Computed values

With ωB97X-D3(BJ), we obtain for gaseous TiF⁻ (triplet, anion of: titanium monofluoride) a Ti–F distance of 1.871 Å.
Calculations on the reaction Ga (second layer) + Si (top layer) → Ga (top layer) + Si (second layer) (direct exchange between the top two layers; the two bonded atoms swap places directly, with no adatom or vacancy to help) on clean silicon (001) 2×1 surface under an equibiaxial in-plane strain of +1.5% (2.44 nm² simulation cell) with RPBE//r²SCAN+rVV10 (remark: not checked against measurements; a bare dimer is flat rather than buckled in some state; on this stretched face a flat dimer may be lower) yield a forward activation energy of 1.14 eV and a reverse barrier of 1.58 eV.
Calculations on Mo(N(CH3)2)4 adsorbed on Mo(110) precovered with 1.7 N(CH3)2 per nm² (periodic surface cell of 1.75 square nanometres) with r²SCAN+rVV10//rev-vdW-DF2 (remark: the same calculation in rev-vdW-DF2 missed its lab check on clean surfaces; an adsorbed state may be short-lived) yield a change in adsorption energy relative to the clean surface (positive = weaker binding) of 0.42 eV.
Calculations on diffusion of In-site Zn via In vacancies in bixbyite indium oxide (path: the lowest for long-range travel, charge -4) with HSE06 hybrid DFT (remark: the pair may not be bound; a rival form or path lies close; not checked against measurements) yield a ΔVm (> 0 if the migration barrier rises under compression) of 4.1 Å3, a rate of change of the diffusion barrier with equibiaxial tensile strain in the (001) plane, lowest value over orientations of -119 meV/%, a dE_m/dε for in-plane biaxial strain, (001) plane (ε > 0 in tension, max. over orientations) of 95 meV/%, a lowest (signed) strain coefficient of the migration energy among orientations, under uniaxial tension along [110] of -77 meV/% and an upper limit over orientations of the slope of hopping barrier versus tensile strain, uniaxial loading along [110] of 77 meV/%.
Calculations on the reaction CHCHC* → CCHC* + H* on Rh(111) with rev-vdW-DF2 (remark: not checked against measurements) yield a surface reaction energy ΔE, each adsorbate in its own cell of 0.23 eV.
Calculations on hexagonal RuHfP ((11-20) single crystal, transport along [0001], fully diffuse surface scattering (p = 0)) with PBEsol + a Boltzmann size-effect model (remark: not checked against measurements; its bulk resistivity comes from a calculation that missed its lab check; the lattice has imaginary phonons at 295 K in one or more functionals; the mean free path is too short for Boltzmann transport to be reliable) yield an electrical resistivity at T = 295 K for a square cross-section interconnect line with 5 nm width of 83.9 micro-ohm cm, an electrical resistivity at T = 295 K for a square cross-section interconnect line with 10 nm width of 80.7 micro-ohm cm and an electrical resistivity at T = 295 K for a square cross-section interconnect line with 20 nm width of 79.1 micro-ohm cm.
Calculations on the etch step I(g) → I (on the site's own Ge), with the surface's Ge-I parted (the first reaction of I• near the Ge-Si back bond of (*Si)GeI3) on Si(111), with one H on each top Si atom (1.15 nm² cell) with HSE06-D3(BJ)//r²SCAN+rVV10 with a CCSD(T) cluster correction (remark: this method missed its lab check on barriers; a barrierless path may exist; another bond may react more easily; its electronic state is in doubt; semilocal DFT tends to lower or remove radicals' barriers; without the halogen atom's spin-orbit coupling) yield a saddle-point energy relative to the separated reactants of 0.90 eV.
With BEEF-vdW on rescaled rev-vdW-DF2 geometries, we obtain for In in place of one Al atom 4.1 Å below the Al/Co-terminated CoAl(110) surface (remark: the same calculation in rev-vdW-DF2 missed its lab check on pure metals) a substitution energy of In for Al (In referenced to gas-phase InH3 minus 3/2 H2, Al to solid Al) of 0.26 eV.
With scalar-relativistic r²SCAN, we obtain for a pair of neutral Cl and Lu atoms in vacuum (vs. Ecm, classical scattering on the repulsive part of V(r), lowest state found) (remark: not checked against measurements) a momentum transfer cross-section σmt at a collision energy of 100 eV of 4.12 Å², a momentum transfer cross-section σmt at a collision energy of 300 eV of 2.52 Å², a momentum transfer cross-section σmt at a collision energy of 1000 eV of 1.33 Å² and a momentum transfer cross-section σmt at a collision energy of 3000 eV of 0.688 Å².
Calculations on the gas-phase dissociative ionization e⁻ + BCl(OMe) → B(OMe) + Cl⁺ + 2 e⁻ with B2GP-PLYP-D3(BJ)//ωB97X-D3(BJ) (remark: not checked against measurements) yield a 0 K thermochemical limit for the reaction of 16.05 eV.
Calculations on the reaction Mo(MeCp)(CO)2(NO) → Mo(MeCp)(CO)(NO)* + CO (Mo(MeCp)(CO)2(NO) = dicarbonyl(methylcyclopentadienyl)(nitrosyl)molybdenum) at a full inhibitor layer of aniline (bound by aniline + OH* → C6H6N* + H2O; 4.5 per nm²) on amorphous Al2O3 with 7.2 OH per nm² (1.11 nm² cell) with r²SCAN+rVV10 (remark: not checked against measurements; a structure isn't fully relaxed; a surface atom is drawn up, over an unknown barrier; from a constrained structure, not a true saddle; one patch of a glass that a learned potential made; the slab has a lower form) yield a ΔE‡ relative to the separated reactants of 5.62 eV, a barrier height measured from the adsorbed state of 6.21 eV and a ΔE‡ shift of the TS level by the inhibitor (inhibited − uninhibited, best site on each) of 5.51 eV.
With HISS, we obtain for an N dangling bond (backed by two Si) with O in place of the N near the interface of nitrided SiO2 on Si0.75Ge0.25(110) strained to Si (0.2 angstroms inside the Si0.75Ge0.25 from interface 2) (remark: one site in one model; shallow levels aren't counted) a charge state stable throughout the band gap of Si0.75Ge0.25 of 0.00 e.